formula & case & method & remark & relative energy of the initial state (zero: separated neutral dangling bond and H2 gas molecule) [eV] & transition-state energy, E_TS, with the bare neutral dangling bond and H2 in the gas phase as the energy zero [eV] & E_FS − E(DB⁰) − E(H2, gas) [eV] & energy of the separated products relative to the separated reactants [eV] \\
\hline
unsaturated three-coordinated C with three C back-bonds close to the interface of SiO2 on diamond(111) & 0.7 Å into the diamond from interface 2, total charge 0, reaction: C• + H2 → C-H + H & DFT-HSE06 & one path at one site in one model; not checked against measurements & 0.20 & 0.66 & 0.14 & 0.02 \\